DFT results

Task: estimate the MACE-MPA-0 (machine-learned potential) result for In3PAs2 (space group Pmm2).
Answer: lowest optical phonon at the zone centre (negative if imaginary) 38.70 cm⁻¹

Q: What does DFT (LDA) give for 1T-PtS₂ (lattice parameters set to PtSe₂ values)?
A: The lowest optical phonon at the zone centre (negative if imaginary) is 258.6 cm⁻¹.

Q: What does vdW-DF-cx give for BiTaO₄ (space group Cmmm)?
A: The lowest optical phonon at the zone centre (negative if imaginary) is -103.3 cm⁻¹.

Task: estimate the DFT-PBE result for K₂TaBiO₆ (space group P4/mmm) (remark: doubtful).
Answer: lowest optical phonon at the zone centre (negative if imaginary) -153.4 cm⁻¹